the gas-phase silylation WBr5 + Si2H6 → W(SiH3)Br4 + SiH3Br
functional: ωB97X-D3(BJ)
W-Si distance (new bond in the first product): 2.55 Å
W-Si Mayer bond order (new bond in the first product): 0.93
Hirshfeld charge on the W in the first product: 0.31 e
Si-Br distance (new bond in the second product): 2.21 Å
Si-Br Mayer bond order (new bond in the second product): 1.13
Hirshfeld charge on the Si in the second product: 0.31 e

Ir(CH2CHCH2)(CO)3/IrAl(110) with mixed Al/Ir termination
functional: optB88-vdW//rev-vdW-DF2
remark: the same calculation in rev-vdW-DF2 missed its lab check; some starts fell apart, so it may be short-lived
adsorption energy (negative if bound): -3.50 eV
formation energy (against Ir(s), CH4(g), H2O(g) and H2(g)): 5.88 eV